At the PET-OMAD-S (machine-learned potential) level, CdNa₂Br₃Cl (Amm2, #38) shows a formation energy from the elements of -1.41 eV/atom.
At the GGA-PBEsol level, Ac2Cd2AsPO2 (Imma) shows a calculated VBM–CBM gap of 1.10 eV.
At the LDA level, a (101̄1) slab of Y₃Ca (P6₃/mmc, #194) (8.5 Å thick film) (remark: doubtful: it includes the strain energy of another functional's geometry) shows an E_surf of 1.14 J/m^2.
According to LDA, a (110) slab of ScY₂Mg (P4/mmm, #123) (5.0 Å thick film) has a work function Φ of 3.19 eV.
According to rMS-RPBEl, Ba_Sr (14-fold site) in Sr₁₀Si₁₀O (C2/m, #12) (sublattice concentration 1/20) (remark: doubtful: it includes the strain energy of another functional's geometry) has a substitution energy E_sub of 0.63 eV.
According to r²SCAN, B_C (next to 2 Sc and 4 Ta) in TaScC₂ (Pmmn, #59) (with 12.5% boron) has a lattice parameter a of 3.220 Å, a b-axis length of 4.549 Å, a lattice constant c of 6.500 Å, an average distance from the dopant site to its 6 nearest neighbors of 2.319 Å and a relative change in mean atomic volume of 1.359 %.
At the r²SCAN level, Sn₃Zn₆Ba₂ (P31m, #157) shows a lattice parameter a of 8.239 Å and a lattice constant c of 4.602 Å.
At the HSE level, Co_Si in Fe₃Si (Fm3̄m, #225) (sublattice concentration 1/8) (remark: doubtful: it includes the strain energy of another functional's geometry) shows a substitution energy E_sub of -1.16 eV.
At the LDA level, a neutral Bi vacancy in a sheet of CaBi2S4 (28-atom cell) (remark: doubtful) shows an ionization energy of 5.68 eV.
At the rVV10 level, Ti₂NbTeSe₅ (Cm, #8) shows a DOS within ~0.4 eV of E_F of 0.541 states/eV per atom and a ΔE_mix vs. C2/m NbTi₂Te₆ and C2/m NbTi₂Se₆ of 2.339 meV/atom.
At the HSE level, PtRuCo₅Nb₅ (Imm2, #44) shows a DOS within ~0.4 eV of E_F of 0.535 states/eV per atom, a spin polarisation of the electronic states near the Fermi level of 18.04 % and a largest atomic spin magnetic moment of 1.904 Bohr magnetons.
At the PET-OMat-S (machine-learned potential) level, Ir2Ag3PtNi2Al8 (Amm2) shows a bulk elastic modulus of 148 GPa.